Calculated properties

monolayer MoS₂ stacked on monolayer PbI₂ was studied in HSE06 with a spin-orbit shift, where its computed lower sheet's gap equals 2.450 eV and its computed upper sheet's gap equals 2.074 eV.

Within HSE06 with a spin-orbit shift, Bi2Te2S on PtSeS is found to have a computed lower sheet's gap of 2.111 eV and a computed upper sheet's gap of 0.576 eV.

monolayer Bi₂Te₂S stacked on monolayer GeBi₂Te₄ was studied in HSE06 with a spin-orbit shift, where its computed lower sheet's gap equals 0.532 eV and its computed upper sheet's gap equals 0.576 eV.

Within HSE06 with a spin-orbit shift, monolayer BiTeI stacked on monolayer MoSe₂ is found to have a computed lower sheet's gap of 1.795 eV and a computed upper sheet's gap of 0.974 eV.

Within HSE06 with a spin-orbit shift, monolayer PbFI stacked on monolayer In2Se3-oct is found to have a computed lower sheet's gap of 1.504 eV and a computed upper sheet's gap of 2.692 eV.

monolayer PbI₂ stacked on monolayer PtSeTe was studied in HSE06 with a spin-orbit shift, where its computed lower sheet's gap equals 1.131 eV and its computed upper sheet's gap equals 2.450 eV.

Within HSE06 with a spin-orbit shift, HfSe3 on BiITe is found to have a computed lower sheet's gap of 0.974 eV and a computed upper sheet's gap of 1.053 eV.

Within HSE06 with a spin-orbit shift, Bi2Se3 on InSe is found to have a computed lower sheet's gap of 2.388 eV and a computed upper sheet's gap of 0.792 eV.

Within HSE06 with a spin-orbit shift, PbI2 on HfNI is found to have a computed lower sheet's gap of 1.367 eV and a computed upper sheet's gap of 2.450 eV.